Simulation summary

Calculations on a Ga atom (bonded to 5 O; 3.98 Å from the defect) at interstitial H (charge -1; as H on metal; nearest metals Ga at 1.5 Å, Ga at 2.6 Å, Ga at 2.6 Å, Ga at 2.7 Å and Ga at 3.4 Å) in amorphous Ga2O3 with r2SCAN (remark: such values missed their lab check; a learned potential made the glass; usually not the lowest form at this charge) yield a ⁷¹Ga quadrupolar coupling constant C_Q of -19.2 MHz and an EFG asymmetry parameter η of 0.49.
Calculations on a Ga atom (bonded to 4 O; 3.53 Å from the defect) at interstitial H (charge -1; as H on metal; nearest metals Zn at 1.6 Å, Zn at 1.7 Å, Ga at 2.7 Å, Zn at 3.0 Å and Ga at 3.5 Å) in non-crystalline Ga-Zn oxide of metal composition Ga:Zn = 1:2 with r2SCAN (remark: such values missed their lab check; a learned potential made the glass; usually not the lowest form at this charge; includes a lasting rearrangement of the glass) yield a ⁷¹Ga quadrupolar coupling constant C_Q of -11.3 MHz and an EFG asymmetry parameter η of 0.70.